Y5Ru4Ni [P4/mmm, no. 123], (101) slab, 6.6 Å film by DFT-LDA → density of electronic states g(E) within roughly 0.2 eV on either side of the Fermi level 1.018 states/eV per atom
RhCo3Ni2 [P3m1, no. 156], (11-20) slab, 7.6 Å film by DFT (PBEsol) → density of electronic states g(E) within roughly 0.2 eV on either side of the Fermi level 1.333 states/eV per atom, spin polarisation near the Fermi level -60.32 %, largest local spin magnetic moment μ_spin 1.991 Bohr magnetons
Ti3Te2 [I4/mmm], sheet, 1 layer by DFT-LDA → density of electronic states g(E) within roughly 0.2 eV on either side of the Fermi level 0.879 states/eV per atom
Sc4Co [I4/m, no. 87], (101) slab, 5.9 Å film by HSE06 hybrid DFT → density of electronic states g(E) within roughly 0.2 eV on either side of the Fermi level 0.573 states/eV per atom
Pd8Ag, (100) film, about 8 Å thick ({110} on the underlying cubic axes) by MVS → density of electronic states g(E) within roughly 0.2 eV on either side of the Fermi level 1.799 states/eV per atom
WIr5Al4 [P4/mmm] by rev-vdW-DF2 → density of electronic states g(E) within roughly 0.2 eV on either side of the Fermi level 0.244 states/eV per atom
Ir2PtNiAl4 [P4mm, no. 99] by MS-PBEl → density of electronic states g(E) within roughly 0.2 eV on either side of the Fermi level 0.258 states/eV per atom
Sr2Au [Pnnm, no. 58], (001) slab, 9.0 Å film by r²SCAN+SOC → density of electronic states g(E) within roughly 0.2 eV on either side of the Fermi level 0.628 states/eV per atom
TaFeTe2 [P3m1, no. 156], isolated sheet, 1 layer by PBEsol+SOC → density of electronic states g(E) within roughly 0.2 eV on either side of the Fermi level 0.576 states/eV per atom, largest local spin magnetic moment μ_spin 0.830 Bohr magnetons, maximum on-site orbital magnetic moment (absolute value) 0.027 Bohr magnetons
Sr3Ca4 [I4/mmm, no. 139], (101) slab, 9.0 Å film by WC → density of electronic states g(E) within roughly 0.2 eV on either side of the Fermi level 1.057 states/eV per atom
Ta2WB2 [P4/mbm, no. 127], (100) slab, 18.2 Å film by vdW-DF3-opt1 → density of electronic states g(E) within roughly 0.2 eV on either side of the Fermi level 0.387 states/eV per atom
NbCo2Ni [R-3m], (0001) surface, 18.5 Å film by r2SCAN meta-GGA → density of electronic states g(E) within roughly 0.2 eV on either side of the Fermi level 0.575 states/eV per atom, spin polarisation near the Fermi level -47.56 %, largest local spin magnetic moment μ_spin 1.330 Bohr magnetons
ZrTi3Nb3 [P2_1/m, no. 11], (001) slab, 14.6 Å film by DFT (PBEsol) → density of electronic states g(E) within roughly 0.2 eV on either side of the Fermi level 1.516 states/eV per atom
V2AlN [P63/mmc], (11-20) surface, 5.7 Å film by HSE06 hybrid DFT → density of electronic states g(E) within roughly 0.2 eV on either side of the Fermi level 0.482 states/eV per atom
RuIr3 [P4/mmm, no. 123] by HSE06 hybrid DFT → density of electronic states g(E) within roughly 0.2 eV on either side of the Fermi level 0.717 states/eV per atom, average Fermi velocity 7.808 10⁵ m/s
Zr2PdAl, thin film exposing the (110) face, about 11 Å thick, with In for the outermost Al by DFT (PBEsol) → density of electronic states g(E) within roughly 0.2 eV on either side of the Fermi level 0.758 states/eV per atom